DFT results

Q: What does r2SCAN+U give for Cr2 Cs6 O7 (P2_1/c)?
A: The zz component of the Cr electric-field-gradient tensor in its principal axis system is -0.42 ×10²¹ V/m², the EFG asymmetry parameter η at the Cr site is 0.43, the size of the Cr NMR quadrupolar coupling CQ is 1.54 MHz and the highest NQR transition frequency for Cr is 0.791 MHz.